Task: estimate the r2SCAN+rVV10 result for Ca-W co-doped Pbcn HfO$_{2}$ (3.12 cat.% Ca, 3.12 cat.% W) (stress-free, one quasi-random Hf30CaWO64 cell).
Answer: effective coordination number of O 2.8 and mean bond length of O 2.071 Å